With r²SCAN shifted to the HSE06 gap, we obtain for Sr₃GeO₅ (P4/ncc, #130) a direct absorption onset at α = 1 μm⁻¹ of 4.70 eV, a computed absorption onset relative to the band gap of 0.08 eV, a direct absorption onset at α = 10 μm⁻¹ of 6.44 eV, an absorption coefficient at 589 nm from direct transitions of 0.00 per μm and a limiting efficiency of a 0.5-micrometre-thick solar cell based on the direct absorption spectrum of 0.0 %. With r²SCAN+rVV10 shifted to the HSE06 gap, we obtain for WO₂F₂ (Cmcm, #63) a direct absorption onset at α = 1 μm⁻¹ of 5.53 eV, a computed absorption onset relative to the band gap of 1.30 eV, a direct absorption onset at α = 10 μm⁻¹ of 5.53 eV, an absorption coefficient at 589 nm from direct transitions of 0.00 per μm and a limiting efficiency of a 0.5-micrometre-thick solar cell based on the direct absorption spectrum of 0.0 %.